Computed values

r²SCAN run on LaTaN₃ (lanthanum tantalum nitride) (space group #1) finished: conduction-band density-of-states effective mass = 1.5 m_e, effective density of states in the conduction band at room temperature = 4.8e+19 cm⁻³, energy difference between the first and second conduction bands = 0.58 eV, effective mass of a hole (m*h) = 1.5 m_e, m*_DOS,h = 2.6 m_e, 300 K effective density of valence-band states NV = 1e+20 cm⁻³
r²SCAN run on BaCu₂F₈ (barium copper fluoride) (space group #5) finished: conduction-band density-of-states effective mass = 17 m_e, effective density of states in the conduction band at room temperature = 1.7e+21 cm⁻³, energy difference between the first and second conduction bands = 0.01 eV, effective mass of a hole (m*h) = 11 m_e, m*_DOS,h = 25 m_e, 300 K effective density of valence-band states NV = 3.2e+21 cm⁻³